DFT results

According to r2SCAN, the (011) face of Cs$_{2}$AgTaSe$_{4}$ in Fddd has a γ$_{surf}$ of 0.13 J/m^2.